First-principles data

| formula | space group | theory | incompressibility [GPa] |
|---|---|---|---|
| NbFe2In | Fm-3m | PET-OMat-S (machine-learned potential) | 180 |